## InP(110)/cubic SrZrO3(110) heterojunction
r2SCAN+rVV10 with HSE06 band edges results
valence offset (film less substrate): 2.79 eV
conduction offset (film less substrate): -0.681 eV

## Si0.8Y0.2O1.9 in contact with GaN
dielectric-dependent PBE0 results
remark: a learned potential made the glass
calculated insulator gap: 8.54 eV

## Ca4Sb2O(001)/RbBr(100) heterojunction, lattice match 2
r2SCAN+rVV10 with HSE06 band edges results
valence offset (film less substrate): 3.03 eV
conduction offset (film less substrate): -0.966 eV

## Ru(0001) on a ZrO2(100) (polar orthorhombic hafnia type) substrate
r2SCAN+rVV10 results
spacing: 1.68 Å

## RbMnF3(110)/cubic ZrO2(110) heterojunction
r2SCAN+rVV10 with HSE06 band edges results
valence offset (film less substrate): 0.902 eV
conduction offset (film less substrate): 1.39 eV

## AlInAs2(112) [zincblende (110)] covered by CuPN2(110)
r2SCAN+rVV10 results
work of separation: 1.10 J/m²
shortest distance across: 1.93 Å
interface dipole: 0.246 eV

## Fm-3m NdTe(100) on R-3m Bi2Te2Se(0001)
r2SCAN+rVV10 results
remark: this method failed a lab check: work of separation
work of separation: 0.440 J/m²

## F-43m ScPdSb(110) on Fm-3m Xe(110)
r2SCAN+rVV10 with HSE06 band edges results
valence offset (film less substrate): 5.08 eV
conduction offset (film less substrate): -1.49 eV

## CoAl(110) on a ζ-Fe2N-structured V2C(111) substrate
r2SCAN+rVV10 results
work of separation: 3.44 J/m²
work of adhesion (at most twice the metal's surface energy): 3.44 J/m²
contact angle: 73.2 degrees
spacing: 1.59 Å

## WS2 on Sb2Te3
r2SCAN+rVV10 results
binding energy: 15.8 meV/Å²
spacing: 3.52 Å
interface dipole: 0.0424 eV

## P21/m Ir4Si5(001) on P-6m2 WN(10-10)
r2SCAN+rVV10 results
work of separation: 2.11 J/m²
shortest distance across: 1.77 Å
contact potential: -0.592 eV

## SrPd2(111) on top of Ba5Nb4O15(0001)
r2SCAN+rVV10 with HSE06 band edges results
remark: this method failed a lab check: a barrier's change between two metals on one substrate
electron barrier: 0.196 eV
hole barrier: 3.90 eV